We ran DFT (r2SCAN) on CdO (Fm-3m) and found that its near-Fermi-level density of states (DOS, window half-width ≈ 0.4 eV) is 0.144 states/eV per atom. We ran HSE12 on a (110) slab of chalcopyrite zinc tin nitride (No. 122) (d$_{slab}$ = 8.4 Å) and found that its electron affinity is 4.46 eV. We ran DFT (r2SCAN) on a neutral Cr vacancy in Ta2CrB6 (P6/mmm) (36-atom cell) (remark: doubtful) and found that its net spin magnetic moment per cell is 6.125 μ_B and its maximum site-projected spin moment is 2.318 μ_B. When V$_2$Cr$_2$GaSe$_8$ (vanadium chromium gallium selenide) (No. 44) is calculated with r2SCAN+rVV10 (remark: doubtful: the cell's symmetry or starting geometry may have kept it from a lower structure), the near-Fermi-level density of states (DOS, window half-width ≈ 0.4 eV) is 0.270 states/eV per atom and the DOS spin polarization near E$_F$ is 96.30 %.